Computed values

orthorhombic ZrIrPtNi in Pmmm, #47
functional: rMS-RPBEl
spin polarization near the Fermi level: -43.24 %
highest spin moment of any atom: 0.456 μ_B

GaInAsSb in P3m1
functional: PBEsol
remark: without LO-TO splitting
highest-frequency Γ mode without LO–TO splitting: 250 cm⁻¹

tetragonal TaNb2Al in P4/mmm, #123
functional: MS0
average volume per atom: 17 A^3/atom

trigonal In2Ga4P3As3 in P3m1, #156
functional: rev-vdW-DF2
remark: doubtful: the gap is so narrow that the bands may be crossed or inverted
theoretical direct gap Eg,dir: 0.056 eV